First-principles data

1. Be₂IrMn [Fm3̄m], (111) facet: r2SCAN surface energy per unit area 2.3 J/m²
2. Au₄CuPd₂Ni [P4/mmm], (112) facet: PBEsol surface energy per unit area 1.3 J/m²
3. SnRhLi [P6₃/mmc], (101̄0) facet, alt. termination: r2SCAN (remark: perhaps lowered by a distortion) surface energy per unit area 1.1 J/m²
4. TaNa₇O₆ [R3], (011̄2) facet: r2SCAN (remark: perhaps lowered by a distortion) surface energy per unit area 0.7 J/m²